First-principles data

one additional F atom incorporated in an amorphous Mo₂C matrix, in one cell, at the highest saddle of the easiest endless path, with nearby atoms Mo 2.04, Mo 2.06, Mo 2.24, Mo 2.36, Mo 2.49 Å away, without zero-point energy | PBEsol on rescaled r2SCAN geometries (remark: not checked against measurements; an unconverged hop may be higher; for H in metallic glasses such barriers are mostly above the measured ones; a learned potential made the glass) | Ea,perm (per atom, vs. F₂ gas): 0.74 eV
gaseous Mo(CO)2(PH3)⁻, doublet, anion of: dicarbonyl(phosphine)molybdenum | ωB97X-D3(BJ) | zero-point vibrational energy: 1.214 eV
SiCl₄ on free-standing single-layer h-BN, coverage 0.74 per nm², intact | ωB97M-V//r2SCAN+rVV10 (remark: not checked against measurements) | E_ads (negative for stable adsorption): -0.43 eV
N dangling bond (backed by three Ga) near the interface of SiO₂ on the polar faces of GaN, 0.9 Å into the GaN from interface 2, the N face, (000-1), of GaN against SiO2, total charge 0, reaction: N• + H2 → N-H + H | r2SCAN + transition-state theory with a kT/h prefactor (remark: one path at one site in one model; a higher saddle may be missing; not checked against measurements) | log10 of the zero-point-energy-corrected forward reaction frequency in Hz (s⁻¹) at 125 °C: -2.0 | log10 of the zero-point-energy-corrected forward reaction frequency in Hz (s⁻¹) at 400 °C: 4.3 | base-10 logarithm of the reverse rate constant (s⁻¹) including zero-point energy at 125 °C: -6.2 | base-10 logarithm of the reverse rate constant (s⁻¹) including zero-point energy at 400 °C: 1.8
single Ga atom on suspended single-layer 1T-PtSe₂ with one V_Se in the top face, where it lands from above | r2SCAN+rVV10 | Ga Bader charge: 0.86 e | Hirshfeld atomic spin moment, Ga: 0.06 μB | net spin magnetization: 1 μB | minimum Ga–Pt distance: 2.36 Å
SiFCH₃* → CH₃* + SiF* on the Si-terminated C49-TiSi₂(021) surface (a < c < b) | rev-vdW-DF2 | stretched C-Si bond length in the TS geometry (bond breaking): 2.17 Å | transition-state imaginary-mode wavenumber with immobile slab atoms, sign dropped: 235 cm^-1 | total net Bader charge of the adsorbed species in the TS geometry: -0.45 e | change in forward activation energy on including zero-point energy: -0.04 eV
the gas-phase dissociative ionization e⁻ + tBuCOOH → (CH3)3CCO2 + H⁺ + 2 e⁻, parent molecule: pivalic acid | B2GP-PLYP-D3(BJ)//ωB97X-D3(BJ) (remark: this method's mean absolute error is over its lab check's limit) | 0 K thermochemical threshold energy: 18.09 eV
the reaction SiI* → I* + Si* on Si-terminated NiSi2(111) | rev-vdW-DF2 (remark: this method missed its lab check; the saddle is mainly another motion than the bond's breaking) | barrier height from the adsorbed reactant to the transition state: 0.31 eV